DFT results

According to HSE06, Ru on Si's site in 4H-SiC [P63mc] (4H polytype, charge -1, spin 1/2, on the hexagonal site of Si, about Cs symmetry, nucleus: Si with 4 C at 1.86 to 1.90 Å, 3.09 Å from the atom with the most spin) has an atomic spin population (Voronoi partitioning) of 0.033 electrons, a l = 0 projected spin population in the atom's PAW sphere of 0.002 electrons, a p contribution to the site's PAW-sphere spin magnetisation of 0.002 electrons and a d-orbital spin population in the atom's PAW sphere of 0.006 electrons. According to HSE06, C at the O position adjacent to Y at the Hf position (CO–YHf) in orthorhombic HfO2 [Pca21] (charge 0, spin 1/2, on the O site with 4 Hf at a mean 2.18 Å, about C1 symmetry, nucleus: Y with 7 O at 2.16 to 3.00 Å and 1 C at 2.59 Å, part of the defect, 2.59 Å from the atom with the most spin) (remark: the electron may be partly the host's own) has an atomic spin population (Voronoi partitioning) of 0.026 electrons, a l = 0 projected spin population in the atom's PAW sphere of 0.002 electrons, a p contribution to the site's PAW-sphere spin magnetisation of 0.016 electrons, a d-orbital spin population in the atom's PAW sphere of 0.021 electrons and a f-electron spin density integrated over the atomic PAW sphere of 0.005 electrons.